DFT results

compound  space group  functional  result
FeAuF<sub>6</sub>  R-3, #148  DFT-PBEsol  shear modulus (Hill average) 14.69 GPa; Young's modulus (Hill average) 33.63 GPa; elastic constant C11 32.60 GPa; elastic constant C12 -5.51 GPa; elastic constant C13 15.49 GPa; elastic constant C33 47.09 GPa
strontium zinc oxide (SrZnO<sub>2</sub>)  R-3m, #166  vdW-DF2  formation energy -2.23 eV/atom